Simulation summary

Formula  Case  Functional  Weight of In-centered 5p orbitals in the rearranged anion's excess-electron orbital [%]  Weight of In-centered 5s orbitals in the rearranged anion's excess-electron orbital [%]  Weight of C-centered 2p orbitals in the rearranged anion's excess-electron orbital [%]  Weight of H-centered 1s orbitals in the rearranged anion's excess-electron orbital [%]  Share of the molecular orbital holding the rearranged anion's excess electron that falls outside the free atoms' occupied shells [%]  Excess-electron orbital RMS radius, rearranged anion [Å]
gaseous InMe2(OAc)  name: (acetato)dimethylindium  ωB97M-V//ωB97X-D3(BJ)  42  25  14  4  8  2.2